Calculated properties

crystal, space group, functional, result
rubidium potassium iridium hydride RbK2IrH6, Fm-3m, r2SCAN + spin-orbit coupling, "bandgap (r2SCAN, SOC included) 3.46 eV"
lanthanum iridium palladium antimonide LaIrPdSb2, P4/nmm, DFT (r2SCAN), nearest-neighbour Ir–Sb distance 2.60 angstrom; nearest-neighbour Pd–Sb distance 2.71 angstrom; nearest-neighbour La–Pd distance 3.47 angstrom
intermetallic ScPdPtGa, F-43m, DFT (r2SCAN), wavelength at the reflectance minimum 510 nm; reflectivity at the dip wavelength 32 %
silver cobalt fluoride AgCoF4, Cmmm, r2SCAN+U, heat of formation -1.83 eV/atom
palladium ruthenium telluride Pd2RuTe6, Pnnm, r2SCAN+rVV10, Te 5p electron count per atom (filled states) 4.1; occupied Te 5p band centre relative to EF -3.51 eV
Ti2CoPt, P2/m, DFT (r2SCAN), main component Vzz of the EFG tensor at Co 3.98 ×10²¹ V/m²; Co quadrupolar asymmetry parameter ηQ 0.79; size of the Co NMR quadrupolar coupling CQ 40.4 MHz; highest-frequency Co NQR line 8.08 MHz
intermetallic IrHgIn3, Pm-3m, DFT (r2SCAN), real part ε1 of the complex permittivity for 633 nm light 19; imaginary part of the dielectric constant at a wavelength of 633 nm 12
intermetallic Hf2Zn2In, Cmmm, DFT (r2SCAN), unscreened Drude plasma energy 3.69 eV; minimum unscreened plasma energy over polarizations 3.31 eV; energy of the lowest plasmon mode 15.62 eV; αs (opaque sample) 46 %; T_lum (film thickness 10 nm) 23 %; spectral width of the hyperbolic regime 0.00 eV